ωB97M-V//ωB97X-D3(BJ) run on gaseous CClI3, name: chlorotriiodomethane finished: vertical ionisation energy (VIE) = 9.20 eV